DFT results

| compound | symmetry | case | functional | remark | γ_surf [J/m²] |
|---|---|---|---|---|---|
| NbNi2 (110) surface | Cmcm, orthorhombic | 7.7 Å thick | WC | doubtful: it includes the strain energy of another functional's geometry | 2.46 |
| palladium monotelluride (PdTe) | R3m, rhombohedral | (11-20) facet, 16.6 Å thick | vdW-DF-cx | doubtful: it includes the strain energy of another functional's geometry | 0.70 |
| CaIn3Bi2 (001) surface | C2/c, monoclinic | 4.5 Å thick | r²SCAN | - | 0.46 |
| Ta4NbW | P4/mmm | (110) surface, 9.2 Å film | MACE-MPA-0 (machine-learned potential) | - | 2.34 |
| Ni4Zn (110) surface | I4/m, tetragonal | 11.8 Å thick | HSE | doubtful: it includes the strain energy of another functional's geometry | 1.69 |
| MoCoNi2 (100) surface | I4/mmm, tetragonal | 5.2 Å thick | r²SCAN | doubtful: the cells may be in different spin or electronic states, so their differences needn't come from the stated change | 2.62 |
| RhCo2 | P4/nmm | (100) surface, 5.2 Å film | GGA-PBEsol | - | 2.74 |
| Mg5Y (10-10) surface | R32, rhombohedral | 8.0 Å thick | HSE | doubtful: it includes the strain energy of another functional's geometry | 0.81 |
| Hf2ZrC2N | P-3m1 | (10-10) surface, 11.3 Å film | PET-OMat-S (machine-learned potential) | - | 3.40 |
| Sr5Mg4Zn (101) surface | P4/mmm, tetragonal | 8.0 Å thick | HSE | doubtful: it includes the strain energy of another functional's geometry | 0.52 |
| LaCrAs2 (11-20) surface | R-3m, rhombohedral | 4.0 Å thick | WC | doubtful: it includes the strain energy of another functional's geometry | 1.08 |
| BeAg2SnSe4 (100) surface | I-4, tetragonal | 8.8 Å thick | r²SCAN | - | 0.66 |
| Ag2Al | Cm | (010) surface, 5.8 Å film | HSE | doubtful: it includes the strain energy of another functional's geometry | 0.92 |
| BaZn2AlSn (100) surface | I4mm, tetragonal | 4.6 Å thick | HSE12+SOC | doubtful: it includes the strain energy of another functional's geometry | 0.77 |
| Co3Si | Pmmn | (100) surface, 7.9 Å film | WC | doubtful: it includes the strain energy of another functional's geometry | 2.20 |
| MnFe3Ni (100) surface | I4mm, tetragonal | 9.7 Å thick | MEAM (force field) | - | 2.20 |